DFT results

[RPBE on rescaled r2SCAN geometries] CoSi2 (Fm-3m, cubic), freestanding 0.61-nm-thick (111)-oriented thin film, 6 atomic layers thick, Si surface and Co subsurface layers on each side, 0.77 Å apart before relaxation: g(E_F), electronic density of states per atom at the Fermi level = 0.566 states/(eV atom)
[rev-vdW-DF2] substitutional In on one Si site 3.2 Å below the Si-terminated Mo3Si(110) surface (remark: this method missed its lab check on pure metals): In-on-Si defect formation energy E_f (chemical potentials: gas-phase InH3 − 3/2 H2 for In, elemental solid for Si) = -0.07 eV